r²SCAN+rVV10 run on amorphous Ta2O5 network, reaction Ta-O + NH3 → Ta-NH2 + H-O of one molecule with one Ta-O bond, bare site, one typical 2.13 Å bond, target Ta with 6 O neighbors, leaving O with 3 Ta neighbors, angles to the bond 98° and 147° (remark: a learned potential made the glass) finished: net atomic charge on the attacked Ta (Bader) = 2.93 e, QTAIM charge of the leaving O atom = -1.28 e